Computed values

At the MS-B86bl level, Sr3S2Se [P-3m1] shows a directionally averaged hole effective mass (harmonic mean) of 0.621 m₀. According to PBEsol, NaCa2AsO [P4/mmm] has a directionally averaged hole effective mass (harmonic mean) of 0.182 m₀, a VRH shear modulus G of 48.81 GPa, a polycrystalline Young's modulus (Hill) of 116.1 GPa, a C11 of 136.2 GPa and a C12 of 38.60 GPa. At the r²SCAN level, ordered Hf0.5Zr0.5PtS4 [C2/m] (remark: doubtful) shows a directionally averaged hole effective mass (harmonic mean) of 0.890 m₀. According to PBEsol, Cs3SO4F [P-43m] (remark: doubtful) has a directionally averaged hole effective mass (harmonic mean) of 2.565 m₀. According to LDA, ordered Hg0.2Zn0.8Te0.6S0.4 [P1] has a directionally averaged hole effective mass (harmonic mean) of 0.179 m₀. According to LDA+U, NbO5V [P21/m] (remark: doubtful) has a directionally averaged hole effective mass (harmonic mean) of 2.191 m₀. At the r²SCAN level, ordered In0.5Ga0.5P0.5Sb0.25As0.25 [P2] (remark: doubtful: the gap is so narrow that the bands may be inverted) shows a directionally averaged hole effective mass (harmonic mean) of 0.086 m₀. At the PBEsol level, F3NSr3 [P21/m] (remark: doubtful) shows a directionally averaged hole effective mass (harmonic mean) of 4.452 m₀. At the r²SCAN level, In2S2Te [I41md] shows a directionally averaged hole effective mass (harmonic mean) of 2.206 m₀, a VRH shear modulus G of 12.48 GPa, a polycrystalline Young's modulus (Hill) of 30.62 GPa, a C11 of 39.14 GPa and a C12 of 7.75 GPa. According to PBEsol, AsCsMg4P2 [P4/mmm] has a directionally averaged hole effective mass (harmonic mean) of 1.300 m₀, a VRH shear modulus G of 19.24 GPa, a polycrystalline Young's modulus (Hill) of 47.51 GPa, a C11 of 84.16 GPa and a C12 of 14.49 GPa. According to HSE06, Ba2InO6P [Fm-3m] (remark: doubtful) has a directionally averaged hole effective mass (harmonic mean) of 1.301 m₀. According to GLLB-SC, MgHgS2 [R-3m] has a directionally averaged hole effective mass (harmonic mean) of 0.946 m₀. According to BEEF-vdW, ordered Mg0.4Zn0.6O [Cm] (remark: doubtful) has a directionally averaged hole effective mass (harmonic mean) of 0.785 m₀. According to BLYP, AlAsO4 [Cmmm] has a directionally averaged hole effective mass (harmonic mean) of 1.313 m₀. At the LDA level, GeHfIrLi [F-43m] shows a directionally averaged hole effective mass (harmonic mean) of 0.615 m₀, a VRH shear modulus G of 78.66 GPa, a polycrystalline Young's modulus (Hill) of 205.7 GPa, a C11 of 238.6 GPa and a C12 of 147.6 GPa. At the HLE16 level, ordered ZnSe0.25Te0.75 [I-42m] shows a directionally averaged hole effective mass (harmonic mean) of 0.347 m₀.